Simulation summary

When C-site F at the 90° Si-core Shockley partial in cubic carborundum in F4̄3m (Burgers vector 1/6⟨112⟩, line along ⟨110⟩, glide plane (111), core structure: glide set, with the double-period reconstruction, one defect per 12.3 Å of line) is calculated with r2SCAN (remark: this method missed its lab check in Si; an electronic state is unsure), the binding energy to the dislocation (positive = attractive) for a mid-gap Fermi level, charge state +1 at the core and +2 in the bulk is 2.24 eV, the segregation energy to the dislocation for charge state +2, sign chosen so that positive means attraction is 1.52 eV and the segregation energy to the dislocation for charge state +1, sign chosen so that positive means attraction is 2.25 eV.